DFT results

amorphous GaZnO_x (Ga/Zn = 5/1), O atom (bonded to 3 Ga; 3.23 Å from the defect) at an O vacancy with one H 3.9 Å away (charge +1; as H on metal; the missing O was bonded to 3 Ga; the metals nearest to the vacant site are Ga at 1.8 Å, Ga at 2.1 Å, Ga at 2.4 Å, Ga at 2.9 Å and Ga at 3.2 Å)
functional: LAK on r2SCAN geometries
remark: such values missed their lab check; a learned potential made the glass
¹⁷O quadrupolar coupling constant C_Q: 5.61 MHz

amorphous Ga-Zn oxide (Ga:Zn = 1:1), O atom (bonded to 1 Ga and 2 Zn; 3.24 Å from the defect) at an O vacancy (charge +2; the missing O was bonded to 2 Ga and 1 Zn; nearest metals Ga at 2.0 Å, Ga at 2.1 Å, Zn at 2.1 Å, Ga at 2.2 Å and Ga at 3.2 Å)
functional: r2SCAN meta-GGA
remark: not checked against measurements; a learned potential made the glass; includes a lasting rearrangement of the glass; without the cell's charged background, about 0.2 eV higher per unit of positive charge; with the core hole its sign may differ
O 1s BE shift (initial state only) vs. mean O BE of the defect-free film: -0.40 eV
ΔEB(O 1s, initial state) with respect to the same site in the defect-free cell: -0.05 eV

amorphous In-Ga-Zn oxide (In:Ga:Zn = 3:1:2), O atom (bonded to 1 In, 1 Ga and 2 Zn; 3.05 Å from the defect) at an O vacancy holding one H (charge +1; as H on metal; the missing O was bonded to 1 In and 2 Zn; nearest metals Zn at 1.9 Å, Zn at 2.0 Å, In at 2.1 Å, In at 3.3 Å and Ga at 3.4 Å)
functional: LAK on r2SCAN geometries
remark: such values missed their lab check; a learned potential made the glass; the sign means little, as η is near 1
¹⁷O quadrupolar coupling constant C_Q: -1.89 MHz

c-In2O3, iridium at the indium position (Ir_In), charge +3, spin 3/2, on the In site with 6 O at a mean 2.18 Å, about S6 symmetry, nucleus: Ir with 6 O at 1.93 Å, part of the defect and with the most spin
functional: r2SCAN on HSE06 geometries
remark: transition-metal guests' couplings missed their lab check; the orbital term is left out, and may be large; the isotropic part lacks core polarization; in a test radical the isotropic part was over 25% off the all-electron value
anisotropic ¹⁹³Ir hyperfine constant b (A∥ = a + 2b): 0.16 MHz

gas-phase dissociative ionization e⁻ + CoCp(thf) → CoCp + THF⁺ + 2 e⁻, thf: tetrahydrofuran
functional: r2SCAN-D4//ωB97X-D3(BJ)
remark: not checked against measurements
thermochemical threshold Eth(0 K): 10.14 eV

pristine (110) face of NiAl, ordered monolayer of the phosphonic acid C2H7O3P (R-PO(OH)2 → RPO3H* + ½ H2, R = ethyl), 1-molecule cell, 4.33 molecules/nm²
functional: rev-vdW-DF2
remark: this kind of calculation missed its lab check
z_max(molecules) − z_max(uncoated surface), excluding H atoms: 5.4 Å

amorphous mixed oxide of indium, gallium and zinc in the atomic proportions 1:4:1, O atom (bonded to 2 Ga and 1 Zn at 1.80 to 1.98 Å), defect-free, melt-quenched sample 3
functional: LAK on r2SCAN geometries
remark: such values missed their lab check; a learned potential made the glass
¹⁷O quadrupolar coupling constant C_Q: -4.64 MHz

complex of Sn(C2H5)Cl with Al(C2H5)2Cl formed when SnCl2 and Al(C2H5)3 exchange ligands in the gas phase, S = 0
functional: r2SCAN-D4//ωB97X-D3(BJ)
remark: not checked against measurements
H(298 K) − ΣH(free reactants, 298 K): -148.4 kJ/mol

added oxygen atom in amorphous WN, in one simulation cell, at the energetically most favorable site, 2.05, 2.05, 2.15 and 2.21 Å from neighboring W atoms
functional: r2SCAN meta-GGA
remark: a learned potential made the glass
q_Bader(O): -1.18 e
est. partial vol. of O: 3.3 Å³
maximum atomic displacement in the host (occurring for W): 0.17 Å

CH3/η2-CuAl(001) (Al/Cu-terminated, b < c < a setting), 1.23 nm² of surface per periodic cell
functional: rev-vdW-DF2
remark: not checked against measurements
average adsorption energy per adsorbate at a coverage of 0.8 nm⁻² (negative if bound): -2.46 eV
average adsorption energy per adsorbate at a coverage of 4.1 nm⁻² (negative if bound): -2.38 eV
average adsorption energy per adsorbate at a coverage of 5.7 nm⁻² (negative if bound): -2.28 eV
average adsorption energy per adsorbate at a coverage of 8.1 nm⁻² (negative if bound): -2.18 eV
average adsorption energy per adsorbate at a coverage of 8.9 nm⁻² (negative if bound): -2.00 eV

Ti (P6_3/mmc), ruthenium on the titanium site at the prism-plane a-type edge dislocation, b = 1/3⟨11-20⟩, line direction [0001], slip plane (1-100), one defect per 9.2 Å of dislocation line
functional: DFT (PBEsol)
distance between Ru and its closest neighboring atom in the bulk: 2.54 Å
Löwdin atomic charge on Ru (bulk): -0.12 e

aqueous conversion of [In(C6H6O7)(H2O)4]⁺ (pentagonal bipyramidal, singlet, ligand bound by 1 alcohol OH and 2 carboxyl O, protonated at carboxyl O and coordinated alcohol O) to [In(C6H6O7)(H2O)4]⁺ (octahedral, singlet, ligand bound by 1 alcohol O and 1 carboxyl O, protonated at carboxyl O ×2), ligand, in any protonation state: citrate
functional: PBE0-D3(BJ)/SMD//B3LYP-D4 with no outer waters
remark: not checked against measurements
standard-state Gibbs free energy change (25 °C): -22.0 kJ/mol

wurtzite ZnO with Na on 8.33% of the cation sites and Y on 8.33% of the cation sites, stress-free, one quasi-random Zn40Na4Y4O48 cell, uniform polarization reversal through the layered hexagonal structure
functional: r2SCAN meta-GGA
remark: not checked against measurements
ferroelectric switching barrier: 71.2 meV per formula unit
energy offset of the reversed-polarization state from the starting state, without dopant migration: 1.8 meV per formula unit
spontaneous polarisation along c, taken as half the switched charge: 72.6 μC/cm2

hydroxylated α-Al2O3 (0001) facet with bridge-bonded OH at a surface concentration of 15.3/nm², C atom (in C3H8AlO2; bonded to 3 H and C; one of 2 alike) of the adsorbed product of the step O-AlMe(OiPr)* + H2O → O-Al(OH)(OiPr)* + CH4 (earlier: AlMe2(OiPr) monomer binds at O-H and loses Me as CH4), adsorbed at a surface density of 0.73 × 10¹⁴ per cm²
functional: r2SCAN ΔSCF on r2SCAN+rVV10 geometries
remark: not checked against measurements; the product may have lower forms
carbon 1s core-electron binding energy shift (ΔCEBE) relative to C bonded to 3 H and one C in gaseous (CH3)2AlOCH(CH3)2: -1.67 eV
initial-state part of the C 1s shift (relative to C bonded to 3 H and C in gaseous AlMe2(OiPr)): -0.80 eV

amorphous silicon oxycarbide with 9% C and no H (modelled as Si42C10O64), reaction Si-O + CH3OH → Si-OCH3 + H-O of one molecule with one Si-O bond, at one 1.67 Å bond picked for a low transition state, with the attacked Si bonded to 4 O, and the leaving O to 2 Si at an angle of 158° to the bond
functional: r2SCAN+rVV10
remark: this method missed its lab check on reaction energies; the glass is a bond-switching model
ΔrG at 25 °C and gas partial pressures of 1 bar each: -0.76 eV
ΔrG at 400 °C and gas partial pressures of 1 bar each: -0.14 eV
ΔrG at 900 °C and gas partial pressures of 1 bar each: 0.64 eV

uncovered, distorted (100) face of TaN in its cubic phase, C atom (bonded to 2 H, C and Al, and to Ta of the surface; one of 2 alike) of intact adsorbed AlEt3, adsorbed at a surface density of 0.65 × 10¹⁴ per cm²
functional: PBEsol ΔSCF on r2SCAN+rVV10 geometries
remark: not checked against measurements; the thin slab distorts; the surface is metastable, as it has a lower form; the slab is probably too thin, so it may be 0.4 eV off
core-level C 1s binding-energy shift (relative to C bonded to 2 H, C and Al in gaseous AlEt3, after adding the adsorbate-free surface's work function): -1.29 eV

the gas-phase dissociation YCp2(SH)⁻ → YCp(SH)⁻ + Cp
functional: ωB97M-V//ωB97X-D3(BJ)
remark: not checked against measurements
dissociation energy at 0 K: 4.20 eV

bare 2×2-reconstructed Si(111) containing adatoms and rest atoms, following bromine adsorption to 7.8 × 10¹⁴ cm⁻², simulation cell with a 1.53 nm² cross-section parallel to the surface
functional: r2SCAN+rVV10
remark: a rebuilt layer, which a real surface needn't reach; this method missed its lab check on level shifts
shift of the vacuum level from the unmodified surface, relative to the potential deep in the slab: 0.59 eV

Re (P63/mmc), free-standing 0.67 nm thick (0001) film, 3 atomic layers
functional: PBEsol + non-self-consistent spin-orbit coupling on rescaled r2SCAN geometries
DOS at EF: 1.14 states/(eV atom)

GaP (F-43m), recoiling P atom, bonded to 4 Ga, 144-atom cell at 0 K, kicked along [0.17 -1 0.01], 48° from pointing at a bonded neighbour, on a line that passes 1.6 Å from the Ga atom 4.2 Å ahead, one trajectory after a recoil of 17.2 eV
functional: r2SCAN molecular dynamics
PKA displacement magnitude Δr(t = 38.73 fs): 2.97 Å
PKA displacement magnitude Δr(t = 57.15 fs): 3.53 Å
PKA displacement magnitude Δr(t = 88.67 fs): 4.37 Å
PKA displacement magnitude Δr(t = 130.3 fs): 5.23 Å
PKA displacement magnitude Δr(t = 197.57 fs): 6.22 Å
PKA displacement magnitude Δr(t = 288.86 fs): 6.38 Å

Co (Fm-3m), bromine interstitial (Br_i), FM order, P_Br2 = 1 bar, formation of compound phases not considered
functional: RPBE
remark: not checked against measurements; the small cell strains the interstitial, raising its energy
log₁₀ solubility of Br (Br/host atomic ratio) at 100 °C: -87.1
log₁₀ solubility of Br (Br/host atomic ratio) at 400 °C: -49.8
log₁₀ solubility of Br (Br/host atomic ratio) at 800 °C: -32.3

acid hydrolysis of the Al–P bond in the AlP cluster model AlCl2(H2O)-PH2 by aqueous H3O⁺, explicit solvation by 3 extra waters, 1 molar etchant, hydrolytic mechanism
functional: ωB97M-V/SMD//B3LYP-D4
remark: this method missed its lab check; includes the metal's uptake of water; the metal may hold too few waters
electronic energy of the pre-reaction complex with respect to the separated reactants: -47.4 kJ/mol
hydrogen-transfer TS1 electronic energy relative to separated reactants: -14.8 kJ/mol
electronic energy of the intermediate relative to the separated reactants (with the bond whole and no new group other than water on the metal): -144.7 kJ/mol
electronic energy of the product complex relative to the isolated reactants: -166.0 kJ/mol

rutile GeO2, osmium at the germanium position (Os_Ge), total spin moment of 0 μB in the +2 charge state and 1 μB in the +1 charge state
functional: r2SCAN meta-GGA
remark: such values missed their lab check
emission FWHM at 0 K for electron capture in charge state +2: 0.54 eV

Nb(CH3)3Cl2 + SiCl3 → Nb(CH3)3Cl + SiCl4 (abstraction, gas phase)
functional: ωB97X-D3(BJ)
ΔrS(298 K, 1 bar): 9.9 J/(mol K)
ZPE correction to ΔH_rxn: -6.3 kJ/mol

the aqueous cleavage of the Si-C bond of Si(OH)3-CH3 (a cluster model of a low-k organosilicate) by F⁻, 6 further explicit waters, etchant at 1 mol/L, associative path
functional: B3LYP-D4/C-PCM
remark: this method missed its lab check
ΔG at 25 °C from the lower to the upper of the two points defining the ωB97M-V barrier: 174.4 kJ/mol

pristine (10-10) face of AlN, ordered monolayer of the phosphonic acid C2H7O3P (R-PO(OH)2 → RPO3H* + H*, R = ethyl, H* on a surface anion), 2-molecule cell, 2.59 molecules/nm²
functional: rev-vdW-DF2
remark: this kind of calculation missed its lab check; such changes were mostly too negative; protons moved, so the layer isn't quite the equation's product
ΔWF upon coating (vacuum-level offset, band bending not included): 0.59 eV

wurtzite BeO (P6_3mc), vacant oxygen site (Va_O), total spin moment of 0 μB in the 0 charge state and 1 μB in the -1 charge state
functional: DD-r2SCAN
remark: one charge is never the lowest (negative U)
ΔQ (0/-1): 1.39 amu^½ Å
maximum ionic displacement between the 0 and -1 charge states: 0.21 Å

aqueous cleavage of the Si-O bond of Si(OH)3-OB(OH)3⁻ (a cluster model of borosilicate glass) by OH⁻ with N(CH3)4⁺, 3 additional explicit water molecules, 1 M preassociated etchant, associative pathway
functional: LC-ωPBE-D3(BJ)/SMD//B3LYP-D4
remark: this method missed its lab check
ΔG of the reactant complex vs. separated reactants (25 °C): -10.8 kJ/mol
activation free energy ΔG‡ from the isolated reactants to TS1 at 25 °C (H transfer with formation of the Si-O bond): 59.6 kJ/mol
Gibbs energy of the addition intermediate at 25 °C measured from the isolated reactants: 37.3 kJ/mol
Gibbs free energy ΔG at 25 °C of the second transition state, in which the Si–O bond breaks and H is transferred, referenced to infinitely separated reactants: 48.1 kJ/mol
Gibbs free energy of the product complex relative to the separated reactants at 25 °C: 2.1 kJ/mol

second transition state in the aqueous cleavage of the Si-O bond of Si(OH)3-OGa(OH)2(H2O) (a cluster model of a silicate of Ga) by HF with H3O⁺, 3 further explicit waters, etchant at 1 mol/L, its parts already together, associative path; at this point: 2 H transfers
functional: B3LYP-D4/C-PCM
imag. freq. (abs. value): 432 cm⁻¹

amorphous GaZnO_x (Ga/Zn = 1/5), Zn atom (bonded to 4 O; 3.48 Å from the defect) at an O vacancy (charge +2; the missing O was bonded to 1 Ga and 2 Zn; nearest metals Zn at 2.2 Å, Zn at 2.3 Å, Ga at 2.7 Å, Ga at 3.1 Å and Zn at 3.3 Å)
functional: r2SCAN meta-GGA
remark: such values missed their lab check; a learned potential made the glass; includes a lasting rearrangement of the glass
⁶⁷Zn quadrupolar coupling constant C_Q: -13.0 MHz
quadrupolar asymmetry: 0.67

α-Ga2O3:Hf (R-3c) with Hf_Ga on 6.25% of Ga sites, 2.6×10²¹ cm⁻³, neutral dopants in a periodic supercell, undoped r2SCAN lattice parameters, without SOC
functional: LAK on r2SCAN geometries
remark: not checked against measurements
Fermi energy referenced to the CBM (RBA, dopant-free host, same electron density): 1.784 eV
g(EF) of the undoped host in the rigid-band model at equal electron concentration: 3e+21 per eV per cm³

pristine β-Ga2O3(010), O atom (bonded to C; O-C 1.14 Å; one of 3 alike) of intact adsorbed Mo(CO)6, adsorbed at a surface density of 0.73 × 10¹⁴ per cm²
functional: r2SCAN+rVV10
remark: the surface is metastable, as it has a lower form
height relative to the topmost heavy atom of the surface before adsorption: 2.5 Å